rhombohedral B4 Ga1 P5 (R3m, no. 160)
functional: GGA-PBEsol
remark: doubtful: it relaxed to a cell whose proportions differ from the given one's by over 8%
DOS within ~0.4 eV of EF: 0.115 states/eV per atom